{"compound": "Zr4HfO10", "space_group": "Immm, no. 71", "system": "at p = 6 GPa", "method": "r2SCAN", "electron effective mass [m_e]": 0.87}
{"compound": "Fe3Ni2", "space_group": "C2/m, no. 12", "method": "PBE", "volume [Å³/atom]": 11.5}
{"compound": "wurtzite GaN", "space_group": "P63mc", "system": "on the lattice of AlN", "experiment": "unstrained GaN (P63mc): electronic permittivity = 5.5, refractive index = 2.5 (298 K)", "method": "r2SCAN", "lowest optical phonon at the zone centre (negative if imaginary) [cm⁻¹]": 137.3, "mean electronic relative permittivity": 5.088, "long-wavelength refractive index (mean over directions)": 2.256, "birefringence (extraordinary less ordinary index)": 0.018}
{"compound": "CuNiP", "space_group": "P-62m, no. 189", "method": "SevenNet-l3i5 (machine-learned potential)", "remark": "doubtful: it relaxed to a cell whose proportions differ from the given one's by over 8%", "volume [Å³/atom]": 11.7}
{"compound": "WZrSe4", "space_group": "P-6m2, no. 187", "system": "constrained to the WMoSe4 lattice", "method": "optB88-vdW", "density of states within about 0.2 eV of the Fermi level [states/eV per atom]": 0.285}
{"compound": "CuRu3Al2", "space_group": "P-3m1, no. 164", "system": "constrained to the NbRu3Al2 lattice", "method": "PBE", "density of states within about 0.2 eV of the Fermi level [states/eV per atom]": 1.244, "Drude plasma energy (mean over directions) [eV]": 4.448, "Drude plasma energy (in the basal plane) [eV]": 4.695, "Drude plasma energy (along c) [eV]": 3.907, "resistivity times mean free path, ρλ (mean over directions) [10⁻¹⁶ Ω m²]": 7.824, "resistivity times mean free path, ρλ (in the basal plane) [10⁻¹⁶ Ω m²]": 7.153}
{"compound": "Al3SbAs2", "space_group": "P3m1, no. 156", "system": "-3% (0001) biaxial strain", "method": "PBEsol+D3", "calculated smallest direct gap [eV]": 0.771}
{"compound": "CaMg2Bi2", "space_group": "P-3m1, no. 164", "method": "HSE06", "calculated band gap [eV]": 1.06}